Computed values

rock-salt SiC (space group Fm-3m) by PET-MAD-S 1.6 (machine-learned potential) -> energy relative to the P63mc (form 1) phase 795.8 meV/atom